{"formula": "SrO2H2", "sg": "Pnma", "xc": "r²SCAN+rVV10", "r2SCAN full-QHA average linear CTE at 300 K [×10⁻⁶ K⁻¹]": 22.2, "magnitude of negative relative to positive mode contributions to the thermal expansion coefficient at 300 K (r2SCAN) [%]": 9}
{"formula": "calcium lanthanum gold germanide (CaLaAu2Ge2)", "sg": "P-3m1", "xc": "r²SCAN, fully quasi-harmonic", "r2SCAN full-QHA average linear CTE at 300 K [×10⁻⁶ K⁻¹]": 12.3}
{"formula": "Ba(OH)2·H2O", "sg": "Cm", "xc": "r²SCAN+rVV10", "r2SCAN full-QHA average linear CTE at 300 K [×10⁻⁶ K⁻¹]": 34.4, "magnitude of negative relative to positive mode contributions to the thermal expansion coefficient at 300 K (r2SCAN) [%]": 2}
{"formula": "HoAl2 intermetallic", "sg": "Fd-3m", "xc": "DFT-r2SCAN", "r2SCAN full-QHA average linear CTE at 300 K [×10⁻⁶ K⁻¹]": 11.0, "proportion of the positive part of the thermal expansion coefficient α at 300 K cancelled by phonons with Grüneisen parameter γ < 0, from the r2SCAN functional [%]": 0.0}
{"formula": "NaBaTa2O6", "sg": "P4/mmm", "xc": "DFT-r2SCAN", "r2SCAN full-QHA average linear CTE at 300 K [×10⁻⁶ K⁻¹]": 6.4, "proportion of the positive part of the thermal expansion coefficient α at 300 K cancelled by phonons with Grüneisen parameter γ < 0, from the r2SCAN functional [%]": 5}
{"formula": "TaBO4", "sg": "I41/amd", "xc": "r²SCAN, fully quasi-harmonic", "r2SCAN full-QHA average linear CTE at 300 K [×10⁻⁶ K⁻¹]": 3.1}
{"formula": "o-HfO2", "sg": "Pca21", "xc": "r²SCAN, fully quasi-harmonic", "r2SCAN full-QHA average linear CTE at 300 K [×10⁻⁶ K⁻¹]": 6.9, "observed": "HfO2 (phase not stated): linear thermal expansion coefficient = 6.5 10⁻⁶/K (technical insulator ceramic)"}
{"formula": "ScY2B4N", "sg": "P63/mmc", "xc": "DFT-r2SCAN", "r2SCAN full-QHA average linear CTE at 300 K [×10⁻⁶ K⁻¹]": 7.1, "proportion of the positive part of the thermal expansion coefficient α at 300 K cancelled by phonons with Grüneisen parameter γ < 0, from the r2SCAN functional [%]": 0.0}